[transition-state theory on r2SCAN+rVV10 with PBEsol's prefactor] isolated Ta adatom at the B-type step (triangular microfacet) on Hf(0001) (remark: this method missed its lab check on barriers; the adatom is metastable, as it's lower once it enters or rearranges the surface; the slab's magnetism may be an artefact): hop frequency per pathway for crossing the descending step at 25 °C = 5.3e-17 s⁻¹, hop frequency per pathway for crossing the descending step at 100 °C = 2.7e-11 s⁻¹, hop frequency per pathway for crossing the descending step at 250 °C = 8.7e-05 s⁻¹, hop frequency per pathway for crossing the descending step at 400 °C = 0.35 s⁻¹
[PBEsol on r2SCAN geometries] Ru (P63/mmc), Os solute atom at an Ru lattice site, coherent TB on (10-11), (remark: not checked against measurements): segregation energy at the smaller site in the fault plane (negative = bound) = 0.030 eV
[HISS] O_i near the a-ZrO2/a-Al2O3 interface, 4.3 Å into the amorphous ZrO2 from interface 1, bonded to 1 O + 2 Zr at charge +2, bonded to 3 Zr at charge -2, Fermi level at the VBM of amorphous ZrO2, against O2 molecules (remark: one site in one model; includes a wider rearrangement of the stack; the defect moves or rebonds away from this site; its depth differs with its charge; not checked against measurements): ΔEf, charge state +2 = -2.62 eV
[HSE06] interstitial O near the interface of Al2SiO5 on GaN(0001), 0.0 Å into the amorphous Al2SiO5 from interface 2, the N face, (000-1), of GaN against Al2SiO5, bonded to 1 Al + 3 Ga at charge +2, bonded to 1 Ga + 2 Si at charge -2 (remark: one site in one model; a metastable level; this method missed its lab check; includes rebonding): vertical charge transition level above the GaN VBM (charge -1 → 0) = 0.14 eV, ionic relaxation energy in charge state 0 after a vertical transition from charge state -1 = 2.81 eV, ΔQ between the relaxed geometries of charge states 0 and -1 = 4.2 amu^½ Å
[G0W0@ωB97X-D3(BJ)//ωB97X-D3(BJ)] gaseous Zn(nPr), name: propylzinc (remark: not checked against measurements): binding energy of occupied level 7, counted from the highest, with levels of like energy grouped = 13.8 eV, binding energy of occupied level 8, counted from the highest, with levels of like energy grouped = 15.1 eV, binding energy of occupied level 9, counted from the highest, with levels of like energy grouped = 15.6 eV, binding energy of occupied level 10, counted from the highest, with levels of like energy grouped = 16.4 eV, binding energy of occupied level 11, counted from the highest, with levels of like energy grouped = 16.5 eV, binding energy of occupied level 12, counted from the highest, with levels of like energy grouped = 16.6 eV
[r2SCAN+rVV10//rev-vdW-DF2] step ZrI4* + AlCl3* → AlCl3I* + ZrI3* on ZrAl3(110) (D0_23 structure, Al-terminated) (remark: this method puts whole depositions too far uphill): surface reaction energy ΔE, each adsorbate in its own cell = 1.29 eV
[r2SCAN] wurtzite GaN (P63mc), Li on Ga's site next to interstitial Li, charge -1 (remark: such values missed their lab check): N 1s EB(defective) − EB(pristine) in the initial-state picture for an atom 1.8 Å from the defect centre = -1.15 eV, ΔEB(N 1s) relative to the perfect crystal (initial state, mean of 2 atoms 1.9 Å from the defect centre) = -1.13 eV, N 1s EB(defective) − EB(pristine) in the initial-state picture for an atom 2.8 Å from the defect centre = -1.60 eV, ΔEB(N 1s) relative to the perfect crystal (initial state, mean of 3 atoms 3.2 Å from the defect centre) = -0.22 eV
[HSE06] substitutional carbon (C_O) with additional hydrogen near the a-HfO2/a-InGaZnO4 heterointerface, 6.7 Å into the a-InGaZnO4 from interface 1 (remark: one site in one model; the passivant doesn't stay bonded at the defect; its depth differs with its charge; this method missed its lab check): isotropic part of the 69Ga hyperfine tensor at the atom with the largest spin, charge state +4 = 2376.5 MHz
[rev-vdW-DF2//r2SCAN+rVV10] β-Si3N4(0001) with 6.0 surface NH2 and 6.0 surface NH species per square nanometre, reaction Hf-N-H* + Si2Cl6 → Hf-N-Si(SiCl3)Cl2* + HCl (next cycle's ligand exchange; following N-H* + HfCl4 → N-HfCl3* + HCl and then N-HfCl3* + NH3 → N-HfCl2(NH2)* + HCl and then N-HfCl2(NH2)* + NH3 → N-HfCl(NH2)2* + HCl and then N-HfCl(NH2)2* + NH3 → N-Hf(NH2)3* + HCl; the grafted Hf is bonded to one N and two NH2 of the surface; SiCl3 = trichlorosilyl), 1.50 nm² surface cell (remark: r2SCAN+rVV10 missed its lab check on barriers; a higher saddle may lie on the way; a lower path may exist; the path ends above the lowest product, and the step's own rise may be far lower): overall energy barrier including desorption (largest rise from any state to a later one) = 1.08 eV
[r2SCAN molecular dynamics] clean TiN(100), one impact of a neutral 25 eV H atom, along the surface normal, projectile path 1.08 Å from N at the top and 1.12 Å from Ti 0.2 Å down from the top, 0 K slab, depths from the highest atom of the host, negative above it (remark: the total energy wasn't well conserved; one trajectory, not a mean; leaves out the loss to the electrons, which may be larger): rise in potential energy 68.5 fs into the simulation = 7.57 eV
[LAK on r2SCAN geometries] a-InGaZnO (In:Ga:Zn = 2:1:3), O atom (bonded to 3 In and 1 Zn at 1.96 to 2.40 Å), quenched structure 6, no defects (remark: such values missed their lab check; a learned potential made the glass; the sign means little, as η is near 1): C_Q(¹⁷O) = -2.12 MHz
[ωB97M(2) with measured sublimation enthalpies] reaction WCl5(g) + 5/2 chd(g) → W(s) + 5/2 C6H6(g) + 5 HCl(g), chd: 1,3-cyclohexadiene (remark: the same calculation in ωB97M-V missed its lab check): change in enthalpy on reaction, ΔH, at 298 K = -0.39 eV
[r2SCAN+rVV10] Zn and Hf co-doped wurtzite AlN (8.33% and 8.33% of cation sites, respectively), Al40Zn4Hf4N48 SQS (one configuration), (0001) film strained biaxially by +2%, homogeneous +P to -P or reverse switching through the layered hexagonal structure (remark: this method missed its lab check; real films switch at far lower fields): theoretical intrinsic coercivity from the steepest slope of the polarization-reversal path, forward = 22.9 MV/cm, Ec (intrinsic, max. path slope, backward) = 23.1 MV/cm
[r2SCAN] hafnium zirconium oxide HfZrO4 (Pc), vacancy–Sr complex (VO–SrHf), ordered alloy, lowest-energy configuration for each charge state (remark: not checked against measurements): Ω_rel for q = -2 with EF at the valence-band maximum = 11.3 Å3, relaxation volume of the defect with charge -2, electron chemical potential at the CBM = 7.1 Å3, ∂E^f/∂ε_biax, (001) plane, tensile ε > 0, q = -2, EF = VBM = -172 meV/%, first derivative of the defect formation energy with respect to tensile strain, [100] uniaxial stress, q = -2, Fermi level pinned at the top of the valence band = -13 meV/%
[HSE06] alpha-quartz SiO2 (P3221), Na–Hf complex (Na_i–Hf_Si), lowest formation energy configuration for each q (remark: not checked against measurements): lowest eigenvalue of the elastic dipole tensor in charge state +1, with the Fermi level at the VBM (positive for lattice expansion) = 1.9 eV, intermediate principal value of the elastic dipole tensor (positive = expansive) for charge state +1, Fermi level at the VBM = 6.4 eV, maximum principal elastic dipole, charge +1, EF − E_VBM = 0 (positive for expansion) = 14.5 eV
[r2SCAN ΔSCF on HSE06 geometries] 4H-SiC slab with SiO2-covered polar surfaces, C atom (bonded to 4 Si at 1.75 to 1.88 Å; 2.5 Å from the defect's centre; 1.6 Å into the 4H-SiC from the interface at the Si face (0001) of 4H-SiC) at a C dangling bond (backed by three Si, a C adatom over a second-layer C) with N in place of the C (charge 0; 0.3 Å into the amorphous SiO2 from the interface at the Si face (0001) of 4H-SiC) in a stack (remark: atoms' shifts narrowly missed their lab check; one small model of the interface; atoms move off their sites): C 1s CLS vs. the mean BE inside defect-free 4H-SiC = -0.23 eV
[PBEsol + Landauer transport] Ag substituting for Al at the Σ5 (310)[001] symmetric tilt grain boundary in L12 Al3Sc, GB solute coverage = 0.95 atoms nm⁻² (remark: the same calculation in r2SCAN missed its lab check on pure metals' clean boundaries; may not be converged): ΔRA relative to the clean boundary = 0.070 fΩ m², RA = 1.82 fΩ m², ⟨R⟩, average electron reflection probability = 51.5 %, area-normalized Landauer conductance = 0.2822 ×10¹⁵ S/m²
[r2SCAN+rVV10] one He atom on free-standing pristine monolayer 1H-MoSe2 (remark: r2SCAN+rVV10 missed its lab check on the few such cases measured): saddle-point energy for passage through the sheet, referenced to the gas phase = 4.59 eV, physisorption binding energy Eb (negative for a bound state) = -0.009 eV, energy at the minimum within the aperture relative to the separated gas and sheet = 4.27 eV, activation barrier Ea for the physisorbed species to penetrate the sheet = 4.60 eV, energy needed to climb from the intrapore minimum to the highest point on the way through = 0.33 eV
[r2SCAN+rVV10] a-GeSe2, one CH4 molecule, at the top of the barrier in one periodic cell's bottleneck, closest contact 2.52 Å between H of the gas and Se of the glass, opening centred 1.84 Å from the nearest atom of the undisturbed structure (remark: a learned potential made the glass; the gas only turns or shifts at the saddle; the barrier is only a lower bound for its path; a lower path may be missing): harmonic vibrational frequency of the guest's highest mode with the glass atoms frozen = 3190 cm-1, harmonic wavenumber ν̃ of the 2nd highest guest mode in a rigid glass matrix = 3160 cm-1, 3rd highest harmonic frequency from the guest-only partial Hessian = 3140 cm-1, 4th highest harmonic frequency from the guest-only partial Hessian = 3010 cm-1, 5th highest harmonic frequency from the guest-only partial Hessian = 1530 cm-1, 6th highest harmonic frequency from the guest-only partial Hessian = 1520 cm-1
[HSE06 on r2SCAN geometries] amorphous In-Ga-Zn oxide (In:Ga:Zn = 1:2:1), Ga atom (bonded to 4 O; 3.15 Å from the defect) at interstitial H (charge -1; as H on metal; nearest metals Zn at 1.6 Å, Ga at 1.9 Å, Ga at 3.0 Å, Ga at 3.1 Å and Ga at 3.2 Å) (remark: such values missed their lab check; a learned potential made the glass; usually not the lowest form at this charge): C_Q(⁷¹Ga) = 23.5 MHz
[ωB97X-D3(BJ)] gaseous Hf(OMe)4(py), name: tetramethoxo(pyridine)hafnium: zero-point energy correction = 7.011 eV
[LAK on r2SCAN geometries] amorphous In-Ga-Zn oxide (In:Ga:Zn = 5:1:3), O atom (bonded to 3 In and 1 Zn; 2.68 Å from the defect) at an O vacancy with one H 3.7 Å away (charge +1; as H on metal; the missing O was bonded to 3 In and 1 Zn; the metals nearest to the vacant site are Zn at 1.6 Å, In at 2.1 Å, In at 2.6 Å, Zn at 3.0 Å and In at 3.0 Å) (remark: such values missed their lab check; a learned potential made the glass): C_Q(¹⁷O) = 1.61 MHz
[B3LYP-D4/C-PCM] HF-assisted oxidation by H2O2 in water of the Ge-Si bond in a GeH(SiH3)(OH)-SiH3 cluster representing SiGe, 3 extra explicit H2O, preassociated etchant at 1 mol/L, multistep oxidation (remark: this method missed its lab check; ωB97M-V's barriers for Ge and SiGe are far above those from measured etch rates): free energy rise between the two structures that determine the ωB97M-V barrier (25 °C) = 63.8 kJ mol⁻¹
[HSE06+rVV10 on r2SCAN+rVV10 geometries] one W atom on free-standing monolayer 1H-MoS2 with two neighbouring empty S columns (remark: not checked against measurements; leaving the opening costs more; at its deepest site the atom has taken the place of one Mo, which it pushed off): Eb for penetration through the sheet, from the most stable site = 2.03 eV
[r2SCAN] grain-boundary Si in fcc Cu (Σ27 symmetric tilt, (115) plane, [1-10] axis), solute on the Cu site 2.0 Å away from the interface plane, boundary area of 1.00 nm² per solute atom (remark: this method missed its lab check): impurity segregation energy with respect to the substitutional position in bulk Cu (negative = attractive) = -0.06 eV
[HSE06] C on Si's site with added H near the interface of HfO2 on Si(001), 3.2 Å into the Si from interface 1, the upper (001) face of Si against HfO2 (remark: one site in one model; the passivant doesn't stay bonded at the defect; its depth differs with its charge; not checked against measurements): binding energy Eb with respect to a free H atom (EF at the Si VBM, Eb > 0 if bound) = 3.41 eV, H binding energy with respect to the isolated atom, Fermi energy at the centre of the Si band gap (positive if binding is favourable) = 2.84 eV
[r2SCAN] AuAl2 intermetallic (Fm-3m), interstitial B (B_i), other low-energy B position, 1 Au + 4 Al coordination, distance to nearest ideal Au site 1.40 Å (remark: not checked against measurements; the lowest interstitial has a host atom off its site, which may take a high barrier to reach): energy relative to r2SCAN's most stable site (B next to 8 Al, host Au displaced off the lattice sites), without zero-point energy = 0.14 eV
[optB88-vdW//rev-vdW-DF2] Al(CH3)2Cl adsorbed on Al-terminated RuAl(100) precovered with 13.0 F per nm², 1.07 nm² cell (remark: the same calculation in rev-vdW-DF2 missed its lab check on clean surfaces; the surface itself rearranges; the layer rearranges into a higher form than its reference, and a lower one may exist; an adsorbed state may be short-lived; it binds differently on the clean surface): adsorption energy relative to that on the clean surface (positive = destabilized) = 0.12 eV
[optB88-vdW//rev-vdW-DF2] CF3C(O)2CC(CF3)O(ads) → CF3C(O)CC(CF3)O(ads) + O(ads) on the Ir(100) surface (remark: not checked against measurements): surface reaction energy ΔE, each adsorbate in its own cell = -0.57 eV
[HSE06 on r2SCAN+rVV10 geometries] antipolar orthorhombic (Pbca) Hf0.5Zr0.5O2 with Sc on 12.5% of the cation sites and compensating vacancies on 3.12% of the O sites, clamped to the polar phase's (111) plane at 0% biaxial strain, in its own lowest orientation, one quasi-random Hf14Zr14Sc4O62 cell (remark: not checked against measurements): calculated VBM–CBM gap (counting any defect levels) = 5.3 eV
[r2SCAN] bixbyite Sc2O3, interstitial In (In_i), lowest-energy structure on the migration pathway (remark: a rival form or path lies close; not checked against measurements): lowest eigenvalue of the elastic dipole tensor in charge state +1, with the Fermi level at the VBM (positive for lattice expansion) = 19.6 eV, intermediate principal value of the elastic dipole tensor (positive = expansive) for charge state +1, Fermi level at the VBM = 19.6 eV, maximum principal elastic dipole, charge +1, EF − E_VBM = 0 (positive for expansion) = 22.3 eV
[DD-r2SCAN] hexagonal La2O3 (P-3m1), La-site Cr (CrLa), M_tot = 2 μ_B at q = +1, M_tot = 3 μ_B at q = 0 (remark: such values missed their lab check): full width at half maximum of the emission band at 0 K for electron capture at charge +1 = 0.63 eV